Calculated properties

compound, space group, case, functional, result
Ni3Pt3Mo, P63/m, -, PBEsol, C33 410.6 GPa; C44 61.21 GPa; ν_VRH 0.372; vL (polycrystal) 4.857 km s⁻¹; transverse sound velocity vt of the polycrystalline aggregate 2.195 km s⁻¹; Debye temperature (elastic) 312.4 K
Al5PtRh4, P4/mmm, "(110) facet, 6.2 Å slab", r2SCAN, avg. NN distance rNN 2.558 angstrom; slab thickness between the outermost nuclei 4.496 angstrom; smallest interatomic separation 2.493 angstrom